CH4 on Ni-terminated delta-Ni2Si(100) (axes b < a < c) was studied in r2SCAN+rVV10//rev-vdW-DF2 (remark: the same calculation in rev-vdW-DF2 missed its lab check on binding energies), where its harmonic-oscillator adsorption free energy at 10 Pa, 200 °C equals 0.54 eV, its harmonic-oscillator adsorption free energy at 10 Pa, 300 °C equals 0.72 eV and its harmonic-oscillator adsorption free energy at 10 Pa, 400 °C equals 0.89 eV.

AsH3 adsorbed on fluorinated α-Al2O3(0001), with 15.3 bridging F per nm² (coverage 0.73 per nm², intact) was studied in ωB97M-V//r2SCAN+rVV10 (remark: not checked against measurements), where its adsorption energy E_ads (negative = exothermic) equals -0.17 eV.